Formula  Space group  System  Functional  Remark  Specific surface energy [J/m²]  expt.
cadmium(II) telluride (CdTe)  -  (110)-oriented surface, 14.0 Å thin film  r2SCAN+D4  -  0.34  -
RhGe  Pnma  (001) surface, 6.5 Å film  PET-OMat-S (machine-learned potential)  -  1.36  -
cubic BaF2  Fm-3m  (111) surface, 14.4 Å film  PET-MAD-S 1.6 (machine-learned potential)  -  0.37  surface energy = 0.28 J/m² ((111) face, cleavage)
PbSnSSe(11$\bar{2}$0) slab  R3m  10.7 Å thin film  PBE  -  0.29  -
ZrSiC$_2$(11$\bar{2}$0) slab  P3m1  6.6 Å thin film  PET-OMAD-S (machine-learned potential)  -  1.27  -
TiRuTe(110) slab  F$\bar{4}$3m  6.4 Å thin film  PBEsol  -  1.52  -
hcp zinc metal(10$\bar{1}$0) slab  -  9.0 Å thin film  LDA (VWN)  doubtful: it includes the strain energy of another functional's geometry  0.98  Zn (P63/mmc): mean surface energy = 0.83 J/m² (solid-vapor, at the melting point)
gallium monophosphide (GaP)  -  (110)-oriented surface, 9.6 Å thin film  PET-MAD-S 1.6 (machine-learned potential)  -  0.88  surface energy = 1.5 J/m² (single crystal, (110) face, indentation bend fracture)
ZrTiC2  Pmmn  (010) surface, 4.6 Å film  MACE-MPA-0 (machine-learned potential)  -  2.03  -
B1 scandium monosulphide(110) slab  -  9.1 Å thin film  r²SCAN  -  1.14  -
C40 moly disilicide(0001) slab  -  11.0 Å thin film  rSCAN  doubtful: it includes the strain energy of another functional's geometry  2.11  -
In$_3$Ga$_2$As$_4$Sb(100) slab  Imm2  6.4 Å thin film  PBEsol  -  0.58  -